Simulation summary

In₂Al₄AsPSb₄ in Cm, no. 8
functional: AM05
remark: doubtful: it includes the strain energy of another functional's geometry
formation energy referenced to the P3m1 phases of InAl₂PSb₂ and InAl₂AsSb₂: -0.420 meV/atom

Sr₂MgAu₄Ge₃ in P4̄m2, no. 115
functional: DFT-LDA
density of states within about 0.4 eV of the Fermi energy: 0.403 states/eV per atom

BaMn₂Bi₂(100) slab in I4/mmm, no. 139, 6.8 Å thin film
functional: GGA-PBEsol
remark: not the ground state
magnetization M: 1.17 Bohr magnetons per atom

ScAl₂Si₂ in P3̄m1, no. 164
functional: HSE
calculated E_g: 0.00 eV

KNaZn₃O₄ in Cm, no. 8, neutral antisite sodium on the zinc sublattice (site 2 of 3), supercell of 27 atoms
functional: DFT-LDA
remark: doubtful: the moment doesn't fit the electron count, so bands are partly filled on this k-mesh
net magnetic moment of the simulation cell (spin only): 0.861 μB
largest on-site spin moment: 0.140 μB

HgZnC4N4Se4 in P1, neutral N interstitial, 28-atom cell
functional: DD-RSH-CAM
calculated maximum gap around the Fermi energy: 3.428 eV
calculated occupied-unoccupied gap: 3.428 eV
net magnetic moment of the simulation cell (spin only): 1 μB
largest on-site spin moment: 0.301 μB

PbSO in P213
functional: MS2
remark: doubtful: it includes the strain energy of another functional's geometry
formation energy referenced to the Pa3̄ phases of PbO₂ and PbS₂: 258.3 meV/atom

Hf6PtSn in Pm-3, Ag substituting for Pt, 1 in 4
functional: SevenNet-l3i5 (machine-learned potential)
substitution energy: 2.24 eV

Ni₃Pb₂S₂ in R3̄m, no. 166, gallium incorporated on the nickel sublattice, 1/12 substitution
functional: r²SCAN
unit-cell parameter a: 5.681 angstrom
lattice constant c: 13.70 angstrom
average of the 2 shortest interatomic distances from the doping site: 2.361 angstrom
change in average atomic volume: 2.255 %

HfPd2In in P4/mmm, under +1.6% of biaxial strain in the (001) plane (on the ordered crystal's own axes)
functional: GGA-PBEsol
density of states within about 0.4 eV of the Fermi energy: 0.543 states/eV per atom

AuAg₂S₂(101) slab in I4/mmm, no. 139, 10.8 Å thin film
functional: HSE
remark: doubtful: it includes the strain energy of another functional's geometry
surface energy γ: 0.32 J/m^2

Zr₂AgAuZn₄ in Amm2, no. 38
functional: SG4
remark: doubtful: it includes the strain energy of another functional's geometry
formation energy referenced to the Cmcm phases of ZrAuZn₂ and ZrAgZn₂: 1.979 meV/atom

Bi3Sb2Te2 in C2/m, (100) surface, 14.4 Å film
functional: r²SCAN
average nearest-neighbor distance: 3.009 angstrom
geometric slab thickness excluding atomic radii: 12.41 angstrom
shortest nearest-neighbor distance: 2.918 angstrom

GaAl₄P₂As₃(100) slab in Imm2, no. 44, 5.9 Å thin film
functional: HSE
surface energy γ: 0.90 J/m^2

PuBr3 in P63/m
functional: r²SCAN
remark: doubtful
density of states within about 0.4 eV of the Fermi energy: 0.781 states/eV per atom
DOS spin polarization near E_F: 100 %

AlPSiS, 2D slab
functional: r²SCAN
unit-cell parameter a: 3.559 angstrom
geometric thickness (center to center of the outermost atoms): 4.468 angstrom

FeAu₄, (101)-cut slab, t_film ≈ 8 Å, surface ∥ parent {551}_cubic, outermost Au → Ag
functional: r²SCAN
density of states within about 0.2 eV of the Fermi energy: 0.457 states/eV per atom
DOS spin polarization near E_F: -29.10 %
largest on-site spin moment: 3.208 μB

Mg₂SeTe(112̄0) slab in R3m, no. 160, 6.6 Å thin film
functional: HSE12
calculated E_g: 3.47 eV

Na₂ScCrSe₄ in P2/m, no. 10, neutral vacant sodium site (site 2 of 2), 32-atom supercell, referenced to the pure elements
functional: HSE
remark: doubtful: it includes the strain energy of another functional's geometry
defect formation enthalpy ΔH_f: 2.99 eV

HfZrSn₂S₈ in I4̄m2, no. 119
functional: r²SCAN
V/N: 23.7 Å^3/atom

Y₂Rh₅P₂ in P4/mmm, no. 123, tellurium incorporated on the phosphorus sublattice, 1/8 substitution
functional: r²SCAN+SOC
remark: doubtful: it includes the strain energy of another functional's geometry
substitution energy: 2.19 eV

CoPd₆Zn in P4/mmm, no. 123
functional: r²SCAN
density of states within about 0.4 eV of the Fermi energy: 0.865 states/eV per atom
DOS spin polarization near E_F: -23.34 %
largest on-site spin moment: 2.296 μB

barium nickelate (BaNiO₃) in P6₃mc, no. 186, tantalum incorporated on the barium sublattice, 1/6 substitution
functional: r²SCAN
net magnetic moment of the simulation cell (spin only): 3 μB
largest on-site spin moment: 0.869 μB

BaRuIrGe₂ in I4̄m2, no. 119
functional: r²SCAN
unit-cell parameter a: 4.295 angstrom
lattice constant c: 11.41 angstrom
calculated density: 9.091 g/cm3
average nearest-neighbor distance: 2.646 angstrom
shortest nearest-neighbor distance: 2.437 angstrom

Cr₃Co(001) slab in Cmcm, no. 63, 8.0 Å thin film
functional: GGA-PBEsol
remark: doubtful
work function: 4.99 eV

Fr₂RbLuF₆ in Fm3̄m, no. 225, oxygen incorporated on the fluorine sublattice, 1/18 substitution
functional: HISS
calculated maximum gap around the Fermi energy: 4.984 eV
calculated occupied-unoccupied gap: 4.984 eV
net magnetic moment of the simulation cell (spin only): 1 μB
largest on-site spin moment: 0.885 μB

TaW₃S₂Se₆ in Pm, no. 6
functional: GFN1-xTB (tight binding)
density of states within about 0.4 eV of the Fermi energy: 0.343 states/eV per atom

trirutile Ta₂VO₆, copper incorporated on the vanadium sublattice, 1/4 substitution
functional: r²SCAN
remark: not the ground state
unit-cell parameter a: 4.757 angstrom
lattice constant c: 9.132 angstrom
average of the 6 shortest interatomic distances from the doping site: 2.161 angstrom
change in average atomic volume: -0.388 %

erbium orthovanadate (ErVO₄) in I4₁/a, no. 88, (001)-oriented surface, 5.5 Å thin film
functional: r²SCAN
valence band maximum below the vacuum level: 7.62 eV

Pt7Ag2 in P-31m, (0001) surface, 6.9 Å film
functional: rev-vdW-DF2
remark: doubtful: it includes the strain energy of another functional's geometry
surface energy γ: 1.75 J/m^2

LaRhNiP₂(100) slab in P4/nmm, no. 129, 12.2 Å thin film
functional: r²SCAN+rVV10
work function: 3.90 eV

V₄AgAuS₈ in Cm, no. 8
functional: GGA-PBEsol
formation enthalpy: -0.84 eV/atom